Calculated properties

According to r²SCAN+rVV10, Be3Si3B2As8 in P-4 has a formation energy of -0.2 eV/atom.